BaSrHfZrO₆ (Pmmm, #47) ([001]–[010] shear strain: +2.25%) was studied in MACE-MPA-0 (machine-learned potential) (remark: doubtful: the cells may differ in a second way, such as a distortion that only some of them made, so their differences needn't come from the stated change), where its energy relative to the unstrained cell equals -1.253 meV/atom and its shear stress equals 1.655 GPa.